* nitrided SiO₂ on (001) silicon, O atom (bonded to 2 Si at 1.62 Å with an angle of 149°; 5.3 Å into the amorphous SiO2 from the interface) in a stack: HSE06 hybrid DFT (remark: one small model of the interface) intrinsic-atomic-orbital (IAO) charge of O (ground state) -0.92 e